Within BEEF-vdW, Ni_{Zn} (8-fold site) in orthorhombic Ca2Zn3Ga4Sn (C222) (1/9 substitution) is found to have a density of states within about 0.4 eV of the Fermi energy of 0.294 states/eV per atom.
A 2D sheet of ZrP2O6F2 was studied in DFT-PBEsol, where its ionization energy equals 7.93 eV.
Within r2SCAN+rVV10, V_{W} (q = 0) in hexagonal TiW2NbSe8 (P-6m2) (simulation box of 36 atoms) is found to have an average outward relaxation of the first-neighbor shell around the defect of 0.088 angstrom and a maximum host-atom displacement Δr_max of 0.257 angstrom.
the (010) monoclinic Ga2SSe2 surface (Cm) (5.6 Å slab) was studied in DFT-HSE06, where its calculated min. direct gap equals 2.801 eV.